Calculated properties

The (100) surface of Ga2SeS in Pmn21 (7.5 Å film) was studied in LDA, where its electron affinity equals 4.57 eV.
The (111) face of magnesium osmium hydride (Mg2OsH6) in Fm-3m, No. 225 (3.8 Å thick) was studied in SCAN, where its electron affinity equals 1.20 eV.
Within revPBE, the (100) face of ordered Si0.5Ge0.5O2 in Cmmm, No. 65 (9.2 Å thick) is found to have an electron affinity of 5.34 eV.
Within PBE, the (110) face of zinc-blende CdTe in F-43m, No. 216 (13.6 Å thick) is found to have an electron affinity of 4.13 eV. In the lab, CdTe (F-43m) shows an electron affinity of 4.28 eV (p-type).
Within PBEsol+D3(BJ), a free-standing 2D crystal of ordered Mg0.5Zn0.5Br2 in C2/m, No. 12 (1 layer thick) is found to have an electron affinity of 3.70 eV.
A sheet of AuBr in P42/ncm (2 layers) was studied in revTPSS, where its electron affinity equals 3.44 eV.
Within PBEsol, the (11-20) face of C1 Ge1 Sn2 in P3m1, No. 156 (7.9 Å thick) is found to have an electron affinity of 4.09 eV.
A free-standing 2D crystal of S1 Sb2 Se1 Te1 in R3m, No. 160 (number of layers: 2) was studied in PBE+D3 (remark: doubtful), where its electron affinity equals 5.67 eV.
Within PBE, the (11-20) face of ordered Ba0.5Sr0.5F2 in R-3m, No. 166 (8.6 Å thick) is found to have an electron affinity of 0.96 eV.
The (110) face of α-SnS in Pnma, No. 62 (7.6 Å thick) was studied in PBE, where its electron affinity equals 4.05 eV. In experiments on SnS (Pnma), the electron affinity is 3.65 eV (single crystal, 300 K, XPS and IPES).
The (010) face of sodium cadmium chloride (Na2CdCl4) in Pbam, No. 55 (17.7 Å thick) was studied in HSE06@PBE, where its electron affinity equals 2.93 eV.
Within PBE, the (110) face of Ge2 N2 O1 in Imm2, No. 44 (8.8 Å thick) is found to have an electron affinity of 5.12 eV.
The (111) surface of Cu2O in Pn-3m (4.9 Å film) was studied in PBEsol, where its electron affinity equals 4.47 eV. In the lab, Cu2O (Pn-3m) shows an electron affinity of 3.1 eV (approximate value).
The (0001) face of β-Si3N4 (4.4 Å thick) was studied in PBEsol, where its electron affinity equals 4.63 eV. In experiments on Si3N4 (amorphous), the electron affinity is 2 eV.
Within PBEsol, the (100) surface of Sc2InN3 in C2/m (20.4 Å film) is found to have an electron affinity of 3.39 eV.
A free-standing 2D crystal of ordered Sn0.5Ge0.5Se in Pmc21, No. 26 (number of layers: 2) was studied in PBE (remark: doubtful), where its electron affinity equals 3.94 eV.
Within HSE06@PBE, the (100) surface of GeSiN2O in P21 (9.7 Å film) is found to have an electron affinity of 3.48 eV.
The (110) surface of Pb2SSe in P4/mmm (12.0 Å film) was studied in PBEsol, where its electron affinity equals 3.54 eV.
The (110) face of Li1 N2 P1 in I-42d, No. 122 (8.1 Å thick) was studied in PBE+D3(BJ), where its electron affinity equals 3.20 eV.
Within HSE06@PBE, a free-standing 2D crystal of Br1 In2 P1 in Pmn21, No. 31 (1 layer thick) is found to have an electron affinity of 5.15 eV.
The (010) surface of SnGeO4 in P21/c (7.0 Å film) was studied in HSE06@PBE, where its electron affinity equals 6.20 eV.
The (100) face of O2 Si1 in Pna21, No. 33 (10.2 Å thick) was studied in r2SCAN, where its electron affinity equals 4.32 eV. Experiment gives O2 Si1 (phase not stated) an electron affinity of 0.9 eV.
A sheet of WSSe in R3m (2 layers) was studied in PBE (remark: doubtful), where its electron affinity equals 4.73 eV.
A sheet of Sb2Te3 in R-3m (2 layers) was studied in PBE+D3(BJ), where its electron affinity equals 4.28 eV.